DFT results

At the DD-PBE0 on HSE06 geometries level, a Mg(Si)-P(C) pair in 4H-SiC (4H, charge +1, S = 1, quasi-cubic C and Si sites, approx. Cs symmetry) shows a spin population summed over all C atoms of 1.65 electrons, a spin population summed over all Mg atoms of 0.10 electrons, a spin population summed over all P atoms of 0.13 electrons and a spin population summed over all Si atoms of 0.12 electrons.
At the PBEsol on HSE06 geometries level, a Fe(C) center in C (space group Fd-3m) (+1 charge state, electron spin 1/2, approximately tetragonal (D_2d) center) (remark: not a gapped ground state in this method) shows a spin population summed over all C atoms of 0.28 electrons and a spin population summed over all Fe atoms of 0.72 electrons.